Simulation summary

formula, theory, remark, 0 K bond dissociation energy [eV]
the gas-phase dissociation AlH3(SMe2) → AlH2(SMe2) + H, B2GP-PLYP-D3(BJ)//ωB97X-D3(BJ), not checked against measurements, 3.59